When manganese incorporated on the carbon sublattice in 3C-SiC (space group No. 216) (defect charge +2, 2S = 3, off-center Mn (vacancy-interstitial-like geometry), n_def = 1×10²⁰ cm⁻³, phonon-carrier scattering not included) is calculated with r²SCAN + T-matrix and Boltzmann transport (remark: this method missed its lab check on dopants that give free carriers; the defect's scattering is probably a little low; leaves out scattering by the defect's spin or reorientation), the defect contribution to the mean phonon scattering rate at 2 THz is 0.90 ns⁻¹, the defect contribution to the mean phonon scattering rate at 3 THz is 11 ns⁻¹, the defect contribution to the mean phonon scattering rate at 4 THz is 260 ns⁻¹, the defect contribution to the mean phonon scattering rate at 6 THz is 180 ns⁻¹, the defect contribution to the mean phonon scattering rate at 8 THz is 230 ns⁻¹ and the defect contribution to the mean phonon scattering rate at 12 THz is 160 ns⁻¹.